Calculated properties

Hg2Pb3S4Se [I-4m2, no. 119] by DFT (PBEsol) -> E_f -0.22 eV per atom
MoNb2O6 [P-31m, no. 162] by DFT (LDA) (remark: doubtful: it includes the strain energy of another functional's geometry) -> E_f -2.62 eV per atom
Co3Ni4Pt [P4/mmm, no. 123] by DFT (PBEsol) -> E_f 0.02 eV per atom
Zr2CoGe2 [C2/m] by DFT (r2SCAN) -> E_f -0.76 eV per atom
MgMnSi [P4/nmm, no. 129] by DFT (PBEsol) -> E_f -0.26 eV per atom
Gd4BiSbN4 [P4/mmm] by BEEF-vdW (remark: doubtful: it includes the strain energy of another functional's geometry) -> E_f -0.78 eV per atom
ReSTe [Cm, no. 8] by SevenNet-0 (machine-learned potential) (remark: doubtful: it includes the strain energy of another functional's geometry) -> E_f -0.23 eV per atom
Co8TiMn3Ga4 [Pm-3m] by DFT (PBEsol) -> E_f -0.33 eV per atom
F6Fr2Pt [Fm-3m, no. 225] by hybrid DFT (HSE06) -> E_f -2.25 eV per atom
Al3As6Ga4Sb [R3m, no. 160] by MACE-MPA-0 (machine-learned potential) -> E_f -0.35 eV per atom
BaBi2O5Pd [P4/mbm, no. 127] by hybrid DFT (HSE06) -> E_f -1.38 eV per atom
Cd3Bi2S2Cl8 [C2/m] by rev-vdW-DF2 -> E_f -1.01 eV per atom
Co2In [C2/m, no. 12] by DFT (PBEsol) -> E_f 0.20 eV per atom
Ag3O4P [P-43m, no. 215] by MACE-MPA-0 (machine-learned potential) -> E_f -1.18 eV per atom [lab value: Ag3O4P (P-43n): formation enthalpy = -988.31 kJ/mol]
BaMn2PBi [I4mm] by hybrid DFT (HSE06) (remark: not the ground state; doubtful: it includes the strain energy of another functional's geometry) -> E_f -0.28 eV per atom
Ag2In2STe3 [C2, no. 5] by hybrid DFT (HSE06) -> E_f -0.44 eV per atom
Se4Te2Ti2Zr [P-3m1, no. 164] by HSE06+D3(BJ) (remark: doubtful: it includes the strain energy of another functional's geometry) -> E_f -1.20 eV per atom
AlGaNb6 [P-4m2, no. 115] by SevenNet-0 (machine-learned potential) -> E_f -0.19 eV per atom
C7Cl9N [Fdd2, no. 43] by HSE06+D3(BJ) (remark: doubtful: it includes the strain energy of another functional's geometry) -> E_f -0.08 eV per atom
PtTe4W [P2/m, no. 10] by rev-vdW-DF2 -> E_f -0.02 eV per atom
BiCs4Li2P [Amm2, no. 38] by DFT (LDA) -> E_f -0.56 eV per atom
Ga4AsTe3 [Cmmm] by DFT (PBEsol) -> E_f -0.18 eV per atom
Co4GeSi3V2 [Amm2, no. 38] by DFT (PBEsol) (remark: doubtful) -> E_f -0.31 eV per atom
C4TaTi5 [P3m1, no. 156] by DFT (r2SCAN) -> E_f -0.80 eV per atom
Ba3O5Zn2 [Immm, no. 71] by DFT (PBEsol) -> E_f -2.06 eV per atom
ErPdAs [F-43m] by DFT (PBEsol) -> E_f -0.99 eV per atom
LiNbRhTl [F-43m, no. 216] by hybrid DFT (HSE06) -> E_f -0.30 eV per atom
Nb2Pd3Pt [Pmm2, no. 25] by PET-OMat-S (machine-learned potential) -> E_f -0.50 eV per atom
Zn2Si2PSb2As [P1], P1 order with 50% unlike pairs by rMS-RPBEl (remark: doubtful: it includes the strain energy of another functional's geometry) -> E_f -0.04 eV per atom
RhTi3W2 [I4/mmm, no. 139], ordered, space group I4/mmm, 67% unlike pairs by OFR2 (remark: doubtful: it includes the strain energy of another functional's geometry) -> E_f -0.26 eV per atom
Co3Pt7 [C2/m] by MACE-MPA-0 (machine-learned potential) -> E_f -0.07 eV per atom
NbPdSi [Imma] by MACE-MPA-0 (machine-learned potential) -> E_f -0.51 eV per atom